DFT results

Formula	Symmetry	System	Theory	Result
tetragonal MoRh6Sn	P4/mmm	-	SevenNet-0 (machine-learned potential)	elastic stiffness c44 70.86 GPa; VRH Poisson's ratio 0.385; longitudinal sound velocity vl (polycrystalline) 5.267 km/s; shear sound speed (polycrystalline) 2.280 km/s; Debye temperature ΘD from the average sound velocity 310.1 K
monoclinic Nb2TaSiGe5	C2	(001) in-plane biaxial strain of -2.4%	GGA-PBEsol	cell volume per atom 15.0 Å^3/atom
tetragonal GdMnRuGe2	I-4m2	-	GGA-PBEsol	electronic density of states near the Fermi level (within about 0.2 eV) 0.360 states/eV per atom; electron spin polarization in an energy window around EF -30.91 %; largest on-site spin moment 6.823 Bohr magnetons
monoclinic RuCo2Pt5Ni2	P2/m	-	SevenNet-0 (machine-learned potential)	formation enthalpy -0.03 eV/atom